DFT results

| compound | symmetry | case | functional | remark | result |
|---|---|---|---|---|---|
| trigonal NbPt3S8 | P-3m1 | - | HSE06+D3(BJ) | - | DOS within ~0.4 eV of E_F 0.265 states/eV per atom; c11 134.1 GPa; c12 102.6 GPa; c13 31.08 GPa; c33 40.75 GPa; c44 26.54 GPa |
| orthorhombic Hf2TaTiV4Ge4 | Amm2 | - | r2SCAN | doubtful: the average over energy may be far from the value at the Fermi level itself, and can even change the other way | DOS within ~0.4 eV of E_F 0.424 states/eV per atom |
| CaCu7O12 | Im-3 | neutral N interstitial, 40-atom cell | HSE06 | - | DOS within ~0.4 eV of E_F 0.193 states/eV per atom |
| HfTi3C2N2 | P4mm | Mn substituting for Ti (site 1 of 3), 1 in 12 | PBEsol | - | DOS within ~0.4 eV of E_F 0.330 states/eV per atom; spin polarization near the Fermi level 11.43 %; total magnetic moment per cell 3.269 Bohr magnetons; max. atomic spin moment m_s 2.939 Bohr magnetons |
| monoclinic NbMo2Pt4Al4 | Cm | neutral vacant Mo site (Va_Mo) (next to 6 Al and 6 Pt), 33-atom cell | r2SCAN | doubtful: the average over energy may be far from the value at the Fermi level itself, and can even change the other way | DOS within ~0.4 eV of E_F 0.494 states/eV per atom |
| orthorhombic AuAgCu2 | Pmmm | neutral vacant Cu site (Va_Cu), 32-atom cell | r2SCAN | - | DOS within ~0.4 eV of E_F 0.261 states/eV per atom |
| tetragonal Ti2Ga | I4/mmm | substitutional Sn on the Ga site (Sn_Ga), 1 in 9 | BEEF-vdW | - | DOS within ~0.4 eV of E_F 0.904 states/eV per atom |
| orthorhombic Sc2WBiO8 | Cmmm | - | TASK | - | DOS within ~0.4 eV of E_F 0.109 states/eV per atom |
| tetragonal NiSiP2 | P-4m2 | neutral vacant Si site (Va_Si), 32-atom cell | HISS | - | DOS within ~0.4 eV of E_F 0.271 states/eV per atom |
| tetragonal MnRu2As | P4/mmm | neutral Mn-on-Ru antisite (Mn_Ru), 32-atom cell | r2SCAN | doubtful | DOS within ~0.4 eV of E_F 0.535 states/eV per atom; spin polarization near the Fermi level 53.80 %; total magnetic moment per cell 28.38 Bohr magnetons; max. atomic spin moment m_s 3.679 Bohr magnetons |
| ω-Ti | - | Sc at a substitutional site (Sc_Ti) (14-fold site), 1 in 36 | BEEF-vdW | - | DOS within ~0.4 eV of E_F 1.183 states/eV per atom |
| tetragonal In10Sn4Bi | I4/m | neutral vacant Sn site (Va_Sn), 30-atom cell | r2SCAN | doubtful | DOS within ~0.4 eV of E_F 0.370 states/eV per atom |